With r2SCAN+rVV10, we obtain for the band of the Si-O stretch of OH bonded to Si (one mode per cell) at the reacting site after the step O-HfCl3* + MeOH → O-HfCl2(OMe)* + HCl (earlier: HfCl4 binds at O-H and loses Cl as HCl) on α-cristobalite SiO2(101) with 4.9 single silanols per nm² (1.6 nm² cell) (remark: the product may have lower forms) a ⟨d⟩ of the stretching bonds of 1.614 angstrom and an interatomic force constant along the bond axis, from the Cartesian Hessian of 28.4 eV/Å².